With B3LYP-D4/C-PCM with 12 explicit outer waters, we obtain for [Ag(C5H7O2)(OH)]⁻(aq) (linear, singlet, ligand bound by 1 C; ligand, in any protonation state: acetylacetonate) a mean bond length from Ag to the ligand's C of 2.215 Å, a mean bond length from Ag to hydroxide of 2.139 Å, a number of hydrogen bonds donated to the outer waters of 1 and a number of hydrogen bonds accepted from the outer waters of 5.